formula, space group, system, functional, remark, result
CaH12O6Br2, P321, -1% uniaxial strain along [0001], PBEsol, -, electron effective mass 0.40 m_0
Nd2AgGa, P4/mmm, at 6 GPa, PW91, -, N(E) within ~0.2 eV of E_F 7.088 states/eV per atom; spin polarization around the Fermi energy 91.96 %; largest atomic spin magnetic moment 3.374 Bohr magnetons
Au2In3Sn, "R3m, rhombohedral", -, PET-OMAD-S (machine-learned potential), -, G_Hill 12.12 GPa; Young's modulus E in the Hill approximation 34.31 GPa; elastic modulus C11 83.55 GPa; elastic modulus C12 59.60 GPa; elastic modulus C13 59.76 GPa; elastic modulus C33 83.70 GPa
Mg2Er3Cr13, R-3m, -, PBE, -, E_f 0.3 eV atom⁻¹
AuGaSe2, P3m1, -, PET-MAD-S 1.6 (machine-learned potential), without LO-TO splitting, highest phonon wavenumber at q = 0 (without LO–TO splitting) 240 1/cm
PdPtGeSi, "Pm, monoclinic", "ε = -3.6% along [001], all other strain components zero", r2SCAN, -, computed band-gap energy 0.0 eV
RbV3O6F, "R-3, rhombohedral", -, PBE+U, -, cell volume per atom 12 Å^3/atom
HgGa2S4, "Aem2, orthorhombic", -, PBE, -, electron effective mass 0.19 m_0
Sc3InN4, "R-3m, rhombohedral", -2% (0001) biaxial strain, PBEsol, -, strain perpendicular to the (0001) plane 1.035 %
FePtCo6, P4/mmm, -, PBE, -, magnetic moment 1.6 μ_B/atom
NbSnS4, "C2/m, monoclinic", -, rev-vdW-DF2, -, cell volume per atom 22 Å^3/atom
TaSnPt2Se8, P2/m, -, r²SCAN+D3(BJ), -, cell volume per atom 23 Å^3/atom